At the RPBE//rev-vdW-DF2 level, the bond scission of adsorbed CH$_{2}$CC that gives CHCC* and H* on ruthenium (0001) (remark: not checked against measurements) shows a reaction energy with each species adsorbed separately of 0.12 eV.

At the CCSD(T)//ωB97X-D3(BJ) level, the metathesis reaction InF$_{3}$ + Si$_{2}$H$_{6}$ → InHF$_{2}$ + SiH$_{3}$SiH$_{2}$F in the gas phase (remark: not checked against measurements) shows a Δ$_{r}$H(298 K) of -98.7 kJ/mol.

At the PBE0-D3(BJ)/SMD//B3LYP-D4 with no outer waters level, the aqueous half-reaction [TeO(OH)5]⁻ + 2 H⁺ + 2 e⁻ ⇌ [TeO2(OH)]⁻ + 3 H2O (remark: the same calculation in ωB97M-V/SMD missed its lab check; the method's mean absolute error on like measurements is 0.38 V) shows a standard electrode potential vs SHE of 1.04 V.

At the LAK ΔSCF on r2SCAN geometries level, an In atom (neighbours O at 2.09, 2.10, 2.13 and 2.25 Å; H at 1.87 Å; nearest metal Ga at 2.99 Å; 1.87 Å from the defect) at an O vacancy holding two H (charge +2; as one H on metal and a hydroxyl; the missing O was bonded to 3 In and 1 Zn; nearest metals In at 2.1 Å, In at 2.1 Å, In at 2.6 Å, Zn at 2.7 Å and In at 3.6 Å) in amorphous In-Ga-Zn oxide (In:Ga:Zn = 5:1:3) (remark: not checked against measurements; a learned potential made the glass; includes a lasting rearrangement of the glass; without the cell's charged background, about 0.2 eV higher per unit of positive charge) shows an In 3d core-level binding energy shift relative to the In average in the defect-free film of 0.32 eV.

At the r2SCAN level, O (interstitial) at the CoSi$_{2}$(111)∥Ru(0001) coincidence interface (CoSi$_{2}$ termination: Si) (Γ = 1/0.86 atoms/nm², 7:13 interface supercell, twisted by 5.2°, Ru lattice strained 2% and 2%) (remark: this method missed its lab check; an idealized interface, with no sites tried inside the Ru; the conductor would break within itself first) shows a free-surface minus interface segregation energy per solute atom (Rice-Wang, negative = embrittling), with the solute on the Ru fracture surface of -1.46 eV and a change in ideal work of separation per area, solute remaining on the Ru surface of -0.27 J m⁻².

According to ωB97M-V/SMD//B3LYP-D4 with 12 explicit outer waters plus a DLPNO-CCSD(T) correction found without them, the complexation of [SnCl$_{3}$(OH)(H$_{2}$O)$_{2}$] by Cl⁻ in water that consumes H⁺ and yields [SnCl$_{4}$(H$_{2}$O)$_{2}$] plus H$_{2}$O (remark: not checked against measurements, and ωB97M-V/SMD's mean absolute error on binding constants is 1.8 log units) has a base-10 logarithm of the equilibrium constant at 25 °C of 1.9.

According to LDA on r2SCAN geometries, shear displacement of 1/6[$\bar{1}$$\bar{1}$2] across the (111) slip plane in HfC (hafnium(IV) carbide) [Fm$\bar{3}$m] (remark: not checked against measurements) has a generalized stacking fault energy (GSFE) at the end of the slip path, relaxed only normal to the fault plane of 3011 mJ/m².

At the LAK on r2SCAN geometries level, a Zn atom (bonded to 4 O; 3.24 Å from the defect) at interstitial H (charge -1; as H on metal; nearest metals Ga at 1.6 Å, Zn at 2.1 Å, In at 3.1 Å, Zn at 3.2 Å and In at 3.3 Å) in amorphous In-Ga-Zn oxide (In:Ga:Zn = 3:1:2) (remark: such values missed their lab check; a learned potential made the glass; usually not the lowest form at this charge; includes a lasting rearrangement of the glass) shows a zinc-67 quadrupolar coupling C_Q of 25.6 MHz.